{"compound": "InGaZnO₄ in a low-density amorphous state at 5.53 g/cm³", "system": "Zn atom (bonded to 4 O at 1.91 to 2.03 Å), sample 2, generated by quenching, no defect introduced", "method": "r²SCAN", "remark": "such values missed their lab check; a learned potential made the glass", "⁶⁷Zn quadrupolar coupling constant C_Q [MHz]": 19.1, "quadrupolar asymmetry parameter η_Q": 0.53}
{"compound": "a-In-Zn-O (cation ratio In:Zn = 1:3)", "system": "Zn atom (bonded to 4 O; 3.15 Å from the defect) at an O vacancy (charge 0; the missing O was bonded to 1 In and 3 Zn; nearest metals Zn at 1.6 Å, Zn at 1.8 Å, In at 1.9 Å, Zn at 3.1 Å and Zn at 3.2 Å)", "method": "HSE06 on r2SCAN geometries", "remark": "such values missed their lab check; a learned potential made the glass; it may ionize in a larger cell", "⁶⁷Zn quadrupolar coupling constant C_Q [MHz]": -19.3}
{"compound": "amorphous In-Zn oxide (In:Zn = 1:5)", "system": "Zn atom (bonded to 4 O; 3.68 Å from the defect) at an O vacancy (charge 0; the missing O was bonded to 1 In and 4 Zn; nearest metals Zn at 1.7 Å, Zn at 1.7 Å, In at 2.3 Å, Zn at 2.3 Å and Zn at 2.4 Å)", "method": "r²SCAN", "remark": "such values missed their lab check; a learned potential made the glass; it may ionize in a larger cell", "⁶⁷Zn quadrupolar coupling constant C_Q [MHz]": -19.6, "quadrupolar asymmetry parameter η_Q": 0.20}
{"compound": "amorphous In-Ga-Zn oxide (In:Ga:Zn = 1:1:4)", "system": "Zn atom (bonded to 4 O; 3.03 Å from the defect) (the higher in coupling of 2 such) at interstitial H (charge -1; as H on metal; nearest metals Ga at 1.6 Å, Zn at 2.6 Å, Zn at 2.9 Å, Zn at 3.0 Å and Zn at 3.0 Å)", "method": "HSE06 on r2SCAN geometries", "remark": "such values missed their lab check; a learned potential made the glass; usually not the lowest form at this charge", "⁶⁷Zn quadrupolar coupling constant C_Q [MHz]": 13.7}
{"compound": "In-Ga-Zn oxide (amorphous, 5:1:6 metal atomic ratio)", "system": "Zn atom (bonded to 4 O; 3.43 Å from the defect) at an O vacancy holding one H (charge -1; as H on metal; the missing O was bonded to 1 In, 1 Ga and 1 Zn; nearest metals Ga at 1.6 Å, In at 2.2 Å, Zn at 2.9 Å, In at 3.3 Å and In at 3.5 Å)", "method": "HSE06 on r2SCAN geometries", "remark": "such values missed their lab check; a learned potential made the glass; it may ionize in a larger cell; metals trap two of the electrons, and in HSE06 such forms are almost never as stable as charge +1", "⁶⁷Zn quadrupolar coupling constant C_Q [MHz]": 22.3}
{"compound": "In-Ga-Zn oxide (amorphous, 3:1:2 metal atomic ratio)", "system": "Zn atom (bonded to 4 O; 3.21 Å from the defect) at an O vacancy (charge +2; the missing O was bonded to 3 In and 1 Ga; nearest metals Ga at 2.2 Å, In at 2.3 Å, In at 2.4 Å, In at 2.5 Å and Zn at 3.2 Å)", "method": "HSE06 on r2SCAN geometries", "remark": "such values missed their lab check; a learned potential made the glass", "⁶⁷Zn quadrupolar coupling constant C_Q [MHz]": 20.1}
{"compound": "In-Ga-Zn oxide (amorphous, 4:2:3 metal atomic ratio)", "system": "Zn atom (bonded to 4 O and 1 H; to 4 O without the defect; 1.96 Å from the defect) at interstitial H (charge -1; as H on metal; nearest metals Ga at 1.6 Å, Zn at 2.0 Å, In at 2.7 Å, Zn at 3.0 Å and Zn at 3.3 Å)", "method": "HSE06 on r2SCAN geometries", "remark": "such values missed their lab check; a learned potential made the glass; usually not the lowest form at this charge", "⁶⁷Zn quadrupolar coupling constant C_Q [MHz]": -21.2}
{"compound": "amorphous In-Ga-Zn oxide (In:Ga:Zn = 1:3:6)", "system": "Zn atom (bonded to 4 O at 1.89 to 1.97 Å), defect-free, quenched sample 2", "method": "HSE06 on r2SCAN geometries", "remark": "such values missed their lab check; a learned potential made the glass", "⁶⁷Zn quadrupolar coupling constant C_Q [MHz]": 8.0}